DFT (PBEsol) predicts that rutile-type TiO2 with 2 substitutional Al on the Ti sublattice and 1 vacancy on the O sublattice per 8-formula-unit cell (film orientation: (101), biaxial strain: +2%, space group: P1, configuration: lowest in energy found) (remark: not checked against measurements) has a theoretical band gap of 2.16 eV.